Computed values

crystal & space group & case & functional & theoretical bandgap energy [eV] & experiment \\
\hline
PdFe4Ni2 & P-1 & - & hybrid DFT (HSE06) & 0.00 & - \\
cotunnite (PbCl$_{2}$) & Pnma & (110) slab, 3.6 Å thick film & DFT (PBEsol) & 3.37 & bulk PbCl2 (orthorhombic, Pnma): band gap = 4.88 eV (298 K) \\
Hf4BiAsP2 & P-6m2 & (11-20) surface, 3.7 Å film & DFT (PBEsol) & 0.00 & - \\
V6W5Mo & Immm & (001) surface, 19.3 Å film & hybrid DFT (HSE06) & 0.00 & - \\
Hf6FeSn2 & P-62m & - & hybrid DFT (HSE06) & 0.00 & - \\
TaRuCu2 & I4/mmm & (100) surface, 9.1 Å film & DFT (PBEsol) & 0.00 & - \\
LiTbSe$_{2}$(11-20) slab & R-3m & 8.1 Å thick film & hybrid DFT (HSE06) & 2.49 & - \\
Cs2OsO2Cl4 & I4/mmm & - & HISS & 4.24 & - \\
Cd4SeSTe2 & I-4 & - & N12-SX & 1.52 & - \\
TaCoNiAl & F-43m & (110) surface, 6.3 Å film & HISS & 0.00 & - \\
RhCo$_{2}$Ni$_{2}$Al$_{5}$(101) slab & P4/mmm & 5.6 Å thick film & hybrid DFT (HSE06) & 0.00 & - \\
Li$_{2}$PtBr$_{6}$ & P-31m & - & rVV10 & 1.35 & - \\
Ta$_{2}$NbWIr & Fmm2 & - & PBEsol+DMFT & 0.00 & - \\
Sr$_{3}$Si$_{2}$As$_{4}$(001) slab & C2/c & 9.3 Å thick film & hybrid DFT (HSE06) & 1.64 & - \\
(101) Ag$_{2}$BeI$_{4}$ surface & I$\bar{4}$2m & 11.2 Å film & DFT (r2SCAN) & 3.28 & - \\
AgInTeS & I212121 & - & HSE06@PBE & 1.05 & - \\
Pd2Sn & Pnma & (010) surface, 8.7 Å film & hybrid DFT (HSE06) & 0.00 & bulk Pd2Sn (C37, Pnma): band gap = 0 eV (a metal, no gap) \\
ordered In$_{0.75}$Ga$_{0.25}$As$_{0.5}$P$_{0.5}$ & Pmm2 & - & DFT (r2SCAN) & 0.57 & - \\
AlBiO$_{4}$ & Cmmm & - & hybrid DFT (HSE06) & 1.64 & - \\
TaNb$_{2}$Si$_{2}$(101) slab & P4/mbm & 12.3 Å thick film & HSE12 & 0.00 & - \\
Mg$_{3}$La$_{4}$Sc(110) slab & P4/mmm & 13.7 Å thick film & hybrid DFT (HSE06) & 0.00 & - \\
SrRhZnIn(11-20) slab & R3m & 4.4 Å thick film & HSEsol & 0.00 & - \\
BaIrRhB$_{2}$(100) slab & I-4m2 & 5.8 Å thick film & MS-B86bl & 0.00 & - \\
SrIn$_{2}$P$_{2}$ & C2/m & - & r2SCAN0 & 1.73 & - \\
LaY$_{4}$Se$_{5}$(11-20) slab & R-3m & 4.0 Å thick film & hybrid DFT (HSE06) & 0.00 & - \\
Pd6Zn2B & - & (111) film, about 9 Å thick (on the ordered crystal's own axes) & hybrid DFT (HSE06) & 0.00 & - \\
HfO2 & P42/nmc & - & DFT (r2SCAN) & 5.29 & HfO2 (phase not stated): band gap = 6.0 eV (gate dielectric) \\
CaAl2Si2-type BaMg$_{2}$As$_{2}$(11-20) slab & P-3m1 & 6.7 Å thick film & hybrid DFT (HSE06) & 1.28 & - \\
Cs2HgSnTe4 & I-42m & (100) surface, 13.5 Å film & HISS & 2.03 & - \\
dehydroxylated pyrophyllite (Al$_{2}$Si$_{4}$O$_{11}$) & P-1 & - & HSE06+D3 & 6.15 & - \\
PdPS & P213 & (001) surface, 5.8 Å film & DFT (r2SCAN) & 0.00 & bulk PdPS (Pbcn): optical gap = 1.38 eV (single crystal, 298 K, optical transmission) \\
Ta$_{3}$Pd(100) slab & Cmmm & 8.6 Å thick film & hybrid DFT (HSE06) & 0.00 & - \\